Crystal & Space group & System & Method & Result \\
\hline
MnCo3 & R-3m & -1% biaxial strain in the (0001) plane & PBEsol & cell parameter a 7.833 angstrom; lattice parameter c 2.452 angstrom; theoretical density 8.861 g/cm³; average distance from each atom to its closest neighbor 2.404 angstrom; minimum first-shell distance around Co 2.404 angstrom; distance from cobalt to the furthest atom in its first coordination sphere 2.452 angstrom \\
Sn$_2$Cu$_3$Ni$_3$ & Pmm2, #25 & - & WC & near-Fermi-level density of states (DOS, window half-width ≈ 0.2 eV) 0.546 states/eV per atom \\
NiCdF$_4$ & I4/mcm, #140 & - & PBE+U & cell volume per atom 13 Å^3/atom \\
Ge$_2$N$_2$O & Cmc2$_1$, #36 & - & PBEsol & min. optical phonon freq. at Γ (imag. as negative) 136.5 cm^-1; mean clamped-ion dielectric constant 4.105 \\
AgLi$_5$O$_2$S & P4/mmm, #123 & - & optB88-vdW & min. optical phonon freq. at Γ (imag. as negative) 102.8 cm^-1 \\
ordered Ge$_{1.5}$Si$_{1.5}$N$_4$ & R3, #146 & - & PBE & calculated smallest valence-to-conduction band gap at the same k-point 2.909 eV \\
YLaTaNbO8 & P2 & - & r²SCAN & theoretical density 6.688 g/cm³; average distance from each atom to its closest neighbor 1.988 angstrom; cell parameter a 5.210 angstrom; unit cell dimension b 5.582 angstrom; lattice parameter c 5.409 angstrom; β angle of the conventional unit cell 96.32 degrees \\
GaBSb$_2$ & R3m, #160 & - & PBE & near-Fermi-level density of states (DOS, window half-width ≈ 0.2 eV) 0.059 states/eV per atom \\
ordered In$_{0.5}$Al$_{1.5}$O$_3$ & R-3, #148 & - & SevenNet-l3i5 (machine-learned potential) & cell volume per atom 10 Å^3/atom \\
ordered Si$_{1.5}$Ge$_{0.5}$C & P3m1, #156 & - & rSCAN & near-Fermi-level density of states (DOS, window half-width ≈ 0.2 eV) 0.158 states/eV per atom \\
GaAlN2 & Cm & +2% biaxial strain in the (001) plane & PBE & electron band mass 0.22 m₀ \\
InCu & R-3m, #166 & - & PET-MAD-S 1.6 (machine-learned potential) & energy relative to the P3m1 phase -72.51 meV per atom \\